Computed values

## amorphous InGaZnO4, O atom (neighbours Zn at 1.84 Å (which has 3 O), Zn at 1.97 Å (5 O), In at 2.08 Å (5 O); 2.98 Å from the defect) at an O vacancy holding one H (charge +1; as H on metal; the missing O was bonded to 2 In, 1 Ga and 1 Zn; nearest metals Ga at 1.7 Å, In at 2.4 Å, Zn at 2.6 Å, In at 2.8 Å and Zn at 3.2 Å)
LAK on r2SCAN geometries results
remark: such values missed their lab check; a learned potential made the glass; the sign means little, as η is near 1
NQCC C_Q for ¹⁷O: 3.82 MHz
asymmetry parameter η of the electric field gradient tensor: 0.88

## amorphous Ga2O3, O atom (bonded to 3 Ga at 1.82 to 1.92 Å) (the higher in coupling of 2 such), defect-free, quenched sample 2
r²SCAN results
remark: such values missed their lab check; a learned potential made the glass
NQCC C_Q for ¹⁷O: 5.20 MHz
asymmetry parameter η of the electric field gradient tensor: 0.65

## amorphous gallium zinc oxide with an atomic Ga:Zn ratio of 1:1, O atom (bonded to 1 Ga and 2 Zn; to 2 Ga and 2 Zn without the defect; 3.31 Å from the defect) at interstitial H (charge +1; as a hydroxyl; nearest metals Ga at 2.4 Å, Ga at 2.6 Å, Zn at 2.6 Å, Zn at 2.6 Å and Zn at 2.6 Å)
HSE06 on r2SCAN geometries results
remark: such values missed their lab check; a learned potential made the glass; includes a lasting rearrangement of the glass
NQCC C_Q for ¹⁷O: 4.33 MHz